Simulation summary

Crystal	Theory	Remark	Result
P-3m1 CaCd2P2(10-11) on I-42d CuInS2(101)	r2SCAN+rVV10	-	W_sep 0.610 J/m^2; shortest nearest-neighbor distance across the interface 2.25 Å; interface dipole Δ -0.791 eV
orthorhombic RuB2(110)/hexagonal Ti2AlC(0001)	r2SCAN+rVV10	-	W_sep 5.50 J/m^2; shortest nearest-neighbor distance across the interface 2.24 Å; contact potential difference V_CPD 0.648 eV
tetragonal CuAl2(110)/orthorhombic In4Se3(010)	r2SCAN+rVV10	this method failed a lab check: work of separation	W_sep 0.629 J/m^2
tetragonal TaO2(100)/orthorhombic InSbS3(001)	r2SCAN+rVV10	this method failed a lab check: work of separation	W_sep 0.518 J/m^2